Within PBEsol on HSE06 geometries, a gallium–phosphorus divacancy (Vac_Ga–Vac_P) in zinc-blende GaP [F-43m, No. 216] (charge +2, spin 1, about Cs symmetry, nucleus: P with 3 Ga at 2.35 to 2.36 Å, with the most spin) is found to have a N↑ − N↓ in the atom's Voronoi cell of 0.443 electrons. Within rev-vdW-DF2, the reaction Ru(cod)(CO)3* → Ru(cyclo[CCH2CH2CHCHCH2CH2CH])(CO)3* + H* on Ru(0001) (cod: 1,5-cyclooctadiene) is found to have a TS C···H distance (bond cleavage) of 1.52 Å, a ν_imag of the transition state (magnitude, slab frozen) of 525 cm⁻¹, a q_ads(TS), net Bader charge of -1.25 e and a ZPE correction to the forward barrier of -0.20 eV. Within r²SCAN+rVV10, the reaction Si-O + H2S → Si-SH + H-O of one molecule with one Si-O bond in SiO2 glass (at one 1.62 Å bond picked as typical, with the attacked Si bonded to 4 O, and the leaving O to 2 Si at an angle of 128° to the bond, in the product) (remark: a learned potential made the glass) is found to have a d(Si–O) between the attacked and leaving atoms of 2.56 Å, a Si···S separation of the attacked centre and the guest molecule's S of 2.11 Å, a distance between the attacking molecule's sulfur and the transferring hydrogen of 2.70 Å and a distance of the transferred hydrogen atom from the leaving oxygen atom of 0.98 Å. Within DFT (LDA), polar orthorhombic ZrO2 (space group 29) with cation-site B at 12.5% and compensating O vacancies on 3.12% of the O sublattice (stress-free, one quasi-random Zr28B4O62 cell) (remark: not checked against measurements; the polar phase is strongly distorted) is found to have a lattice constant a of 5.185 Å, a b lattice parameter of 5.072 Å and a c-axis lattice parameter of 4.982 Å. A ruthenium dopant on a silicon site in 3C-SiC [F-43m, No. 216] (neutral, 1e20 defects/cm³, 300 K, relaxation-time approximation) was studied in r²SCAN + T-matrix and Boltzmann transport (remark: this method missed its lab check; may not be converged in the phonon mesh), where its vibrational frequency below which modes carry 50% of the phonon heat flux equals 2.6 THz and its phonon MFP Λ at κ_cum/κL = 50% equals 920 nm. Within r²SCAN with HSE06 band edges + a polaron self-interaction correction, Sr on Sn's site in Zn2SnO4 [P4122] (remark: such peaks were too low in GaN) is found to have a luminescence peak if a centre of charge -1 captures an electron radiatively of 0.90 eV. the elementary step AlClI2* → AlI2* + Cl* at the Al/Ir-terminated (110) surface of IrAl was studied in RPBE//rev-vdW-DF2 (remark: this method puts whole depositions too far uphill), where its reaction energy with each species adsorbed separately equals 0.73 eV. InMe3 adsorbed on fluorinated monoclinic HfO2(-111), with 18.3 F per nm² (coverage 0.76 per nm², intact) was studied in RPA+rSE@PBEsol//r²SCAN+rVV10 (remark: not checked against measurements; partly dissociated, with a bond stretched by over 18%; the surface is metastable, as it has a lower form; at best metastable, as a reacted form is lower in r2SCAN+rVV10; a bond of the surface opens), where its adsorption energy, defined as E(adsorbate/surface) − E(surface) − E(free adsorbate) equals -0.93 eV. An O atom (bonded to 2 In and 1 Ga; 2.90 Å from the defect) at an O vacancy holding one H (charge +1; as H on metal; the missing O was bonded to 2 In and 1 Zn; nearest metals Zn at 2.1 Å, In at 2.1 Å, In at 2.1 Å, Ga at 3.0 Å and Zn at 3.5 Å) in amorphous phase of InGaZnO4 (3 K/ps quench) was studied in DFT-r2SCAN (remark: such values missed their lab check; a learned potential made the glass), where its C_Q(¹⁷O) equals 5.09 MHz and its electric field gradient asymmetry parameter equals 0.28. The band of the bend of SiH bonded to three Si (2 modes per cell) at the reacting site after the step H2Se(g) → SeH* + H* (at the two atoms of one dimer (bare Si and bare Si)) on Cl/Si(001)-(2×1) (fully covered apart from the reacting sites) (2.4 nm² cell) was studied in r²SCAN+rVV10 (remark: the product may have lower forms), where its harmonic wavenumber of the lowest mode in the band equals 608 cm⁻¹ and its position of the band's highest-lying mode in the harmonic approximation equals 613 cm⁻¹. the gas-phase dissociative ionization e⁻ + GeMe4 → GeMe3 + CH3⁺ + 2 e⁻ was studied in ωB97M-V//ωB97X-D3(BJ) (remark: not checked against measurements), where its thermodynamic energy threshold E_thr at 0 K equals 13.18 eV. Within r²SCAN-D4//ωB97X-D3(BJ), the gas-phase dissociative electron attachment e⁻ + GaMe3(CO) → GaMe2(CO) + CH3⁻ (remark: not checked against measurements) is found to have a thermodynamic energy threshold E_thr at 0 K of 2.62 eV.